| crystal | space group | system | functional | remark | result |
|---|---|---|---|---|---|
| Si(ads) on Mo(111) | - | - | rev-vdW-DF2 | - | Bader charge on the adsorbate (net) -0.48 e; Δφ on adsorption at 1.2 nm² per adsorbate 0.10 eV; largest harmonic frequency of the adsorbed species 294 1/cm |
| gas-phase reaction MoCl4(thf)2 + NH3 → MoCl3(NH2)(thf)2 + HCl | - | thf: tetrahydrofuran | r2SCAN-D4//PBE0-D3(BJ) | not checked against measurements | ΔrH(298 K) 35.0 kJ mol⁻¹ |
| AlCl3 adsorbed on hydroxylated bixbyite In2O3(111), with 3.4 bridging OH per nm² | - | coverage 0.56 per nm², intact | RPBE-D3//r2SCAN+rVV10 | not checked against measurements; counts from the monomer, though the vapour can be largely dimers; at best metastable, as a reacted form is lower in r2SCAN+rVV10 | adsorption energy (negative if bound) -2.66 eV |
| amorphous InGaZnO_x (In/Ga/Zn molar ratio 1/1/2) | - | O atom (bonded to 1 In, 1 Ga and 2 Zn; 3.07 Å from the defect) at an O vacancy (charge 0; the missing O was bonded to 1 In and 2 Ga; nearest metals Ga at 1.5 Å, Ga at 1.6 Å, In at 2.3 Å, Zn at 3.1 Å and Ga at 3.4 Å) | LAK on r2SCAN geometries | such values missed their lab check; a learned potential made the glass | ¹⁷O QCC (C_Q) -1.91 MHz |
| the first intermediate in the aqueous cleavage of the Si-Si bond of Si(SiH3)(OH)2-SiH3 (a cluster model of silicon) by water (helped by F⁻) | - | 3 further explicit waters, etchant at 1 mol/L, associative path; at this point: adduct | ωB97M-V/SMD//B3LYP-D4 | - | bond order (Wiberg) of the Si–Si linkage to the departing fragment 0.88; partial charge on the central Si from IAO population analysis 1.18 e; intrinsic atomic orbital (IAO) charge of the departing silicon 0.27 e |
| θ-Al2Cu | I4/mcm, tetragonal | Ge_Al center | r2SCAN meta-GGA | not checked against measurements | relaxation volume 1.4 Å³; rate of change of formation energy with (001) in-plane biaxial tensile strain 17 meV/%; dE_f/dε (uniaxial stress ∥ [100], tensile ε > 0) 5 meV/% |
| interstitial H2O (molecular or as 2 OH) in a-In-Ga-Zn-O with In:Ga:Zn = 2:1:1 | - | at a site beside a void where it rests at charge 0 as a whole molecule, with O bonded to Zn at 2.11 Å | r2SCAN meta-GGA | a learned potential made the glass; not checked against measurements, and a related check on crystals missed; one site in one model | relative energy of the two-OH form (intact molecule taken as zero) 0.07 eV |
| vacant O site near the boundary between non-crystalline SiO2 and non-crystalline InGaZnO4 | - | 5.5 Å into the amorphous SiO2 from interface 1, total charge +1, reaction: among the atoms of Si-H-Si, a step that breaks O-Si and Si-H and forms In-O, O-H and Si-Si | r2SCAN + transition-state theory with a kT/h prefactor | one path at one site in one model; a more direct path may be much lower; not checked against measurements | base-10 logarithm of the zero-point-corrected forward rate in s⁻¹ at 125 °C -51.2; base-10 logarithm of the zero-point-corrected forward rate in s⁻¹ at 400 °C -24.8; common logarithm of the zero-point-corrected back-reaction rate in s⁻¹ at 125 °C -31.1; common logarithm of the zero-point-corrected back-reaction rate in s⁻¹ at 400 °C -12.9 |
| single Al adatom on suspended single-layer 1H-MoS2 containing one S vacancy in its upper face, at 4% biaxial tension | - | adsorption minimum, atom coming from beneath the sheet | r2SCAN+rVV10 | - | atoms-in-molecules (AIM) charge on Al 1.01 e; Hirshfeld magnetic moment of Al 0.01 Bohr magnetons; net spin magnetization 1 Bohr magnetons; nearest-neighbor Al–S distance 2.54 Å; nearest-neighbor Al–Mo distance 3.16 Å |
| SiH(SiH3)2⁻(g) → Si(SiH3)2⁻(g) + H(g) | - | - | ωB97M-V//ωB97X-D3(BJ) | not checked against measurements | fragmentation energy at 0 K 3.24 eV |
| 4H-SiC | - | Mn_Si center, 4H structure, k site of the Si sublattice, defect charge -2, 5 unpaired spins | r2SCAN + T-matrix | not checked against measurements; the defect's scattering is probably a little low; a weak resonance can come from the cell's size; leaves out scattering by the defect's spin or reorientation | resonance frequency for phonon scattering 5.6 THz |
| a-Si3N4 with 4.3 NH2/nm² and 4.3 NH/nm² | - | reaction C11H19O2* + H2 → Hthd + H* at a full inhibitor layer of 2,2,6,6-tetramethyl-3,5-heptanedione (enol) (bound by Hthd + NH2* → C11H19O2* + NH3; 1.7 per nm²), at a gas pressure of 10 Pa, in a 1.16 nm² simulation cell | transition-state theory on optB88-vdW//r2SCAN+rVV10 | r2SCAN+rVV10 missed its lab check on layers' densities and losses; crowded by its periodic images; its edge-sharing tetrahedra may be unusually reactive; one patch of a glass that a learned potential made; the slab has a lower form | log10 kr (reverse reaction, kr in s⁻¹) at 250 °C -2.2; log10 of the reaction probability at 250 °C -22.6 |
| amorphous InGaZnO_x (In/Ga/Zn molar ratio 4/2/3) | - | O atom (bonded to 1 In, 1 Ga and 2 Zn; 3.63 Å from the defect) at an O vacancy (charge +2; the missing O was bonded to 1 In, 2 Ga and 1 Zn; nearest metals In at 2.2 Å, Ga at 2.2 Å, Ga at 2.4 Å, Zn at 3.1 Å and Ga at 3.2 Å) | r2SCAN meta-GGA | such values missed their lab check; a learned potential made the glass; the structure isn't a minimum in HSE06 | ¹⁷O QCC (C_Q) 2.01 MHz; ηQ 0.53 |
| a single Mo adatom on Co(10-10) | - | - | RPBE | functionals disagree on its spin | energy change on exchange with a top-layer atom -0.217 eV |
| gas-phase reaction Ta(SiH3)F4 → TaF4 + SiH3 | - | - | r2SCAN-D4//PBE0-D3(BJ) | not checked against measurements | BDE at 298 K 214.7 kJ mol⁻¹ |
| HF2⁻-induced splitting of SiF3-OSi(OSiH3)3 (SiO2 model cluster) at its Si–O bond under aqueous conditions | - | 3 additional explicit water molecules, 1 M etchant, associative mechanism | PBE0-D3(BJ)/SMD//B3LYP-D4 | this method missed its lab check; the change with temperature is unreliable; rough, as its top isn't a saddle | log10 of the Eyring rate constant per bond (s⁻¹) at 80 °C and 1 M etchant 6.5 |